Computed values

Cs2HgPdCl6 [Fm-3m] was studied in r2SCAN+rVV10, where its net spin moment equals 0.00 Bohr magnetons per atom.
Within PBE, NiSbSe [P213] is found to have a net spin moment of 0.00 Bohr magnetons per atom.
TiVCP [P-3m1] was studied in r2SCAN, where its net spin moment equals 0.00 Bohr magnetons per atom.
LuSbO4 [C2/c] was studied in r2SCAN+rVV10, where its net spin moment equals 0.00 Bohr magnetons per atom.
HgCo2S4 [Fd-3m] was studied in PBE, where its net spin moment equals 0.00 Bohr magnetons per atom.
Na3MgSbTe [R3m] was studied in r2SCAN+rVV10, where its net spin moment equals 0.00 Bohr magnetons per atom.
Within r2SCAN, Sc2RuHg3 [P4/mmm] is found to have a net spin moment of 0.00 Bohr magnetons per atom.
MgV2H6 [I4/mmm] was studied in HSE06, where its net spin moment equals 0.00 Bohr magnetons per atom.
Within r2SCAN, BiSbS2F2 [Cmc2_1] is found to have a net spin moment of 0.00 Bohr magnetons per atom.
Within HSE06, RbPbCl2F [Amm2] is found to have a net spin moment of 0.00 Bohr magnetons per atom.
Rb2Sn2O3 [R-3m] was studied in r2SCAN, where its net spin moment equals 0.00 Bohr magnetons per atom.
Within r2SCAN+rVV10, double perovskite Cs2AgCrBr6 is found to have a net spin moment of 0.00 Bohr magnetons per atom.